Computed values

| Crystal | Space group | Case | Method | Remark | Result |
|---|---|---|---|---|---|
| rhombohedral LaAlO3 | R-3c, no. 167 | Hf–H complex (Hf_{Al}–H_{i}), global-minimum configuration found for each charge state | HSE | rough, as the host's stress is far from linear; it may have changed its form; not checked against measurements | change in formation energy at -2% biaxial strain in the (001) plane (charge 0) 1036 meV; change in formation energy at +1% strain under uniaxial stress along [100] in the most favourable orientation (charge 0) -202 meV |
| CuAu-I ordered InGaAs2 | P-4m2 | In on As's site, an ordered alloy, in its lowest form at each charge | HSE | the spin is unsure; a charge isn't stable at this strain; not checked against measurements | change in formation energy at -2% biaxial strain in the (001) plane (charge +1, Fermi level at the valence band top) 128 meV |